Simulation summary

When interstitial Si in zinc-blende GaP (F-43m) is calculated with DFT-HSE06 (remark: the guest may have taken a host atom's site; this charge state isn't settled), the shortest Si–P separation, defect charge +3 is 2.26 angstrom.